DFT results

Q: What does RPBE give for zirconium diboride (ZrB2) (space group #191) (AlB2-type structure, in shear on (11-22) along [11-2-3], other stresses relaxed) (remark: not checked against measurements; in r2SCAN an instability sets in before the peak)?
A: The γ_eng at τ_peak is 35 %.

Q: What does DFT (PBEsol) give for tungsten (W) (space group #229) (in shear on (110) along [1-10], other stresses relaxed) (remark: not checked against measurements)?
A: The γ_eng at τ_peak is 16.5 %.